Experimentally, BaCO3 (witherite, Pnma) has a density of 4.314 g/cm³ (X-ray cell). With r²SCAN, we obtain for barium carbonate (space group #12) an energy above hull of 34 meV/atom, a cohesive energy of 6.05 eV/atom and a density of 4.18 g/cm³.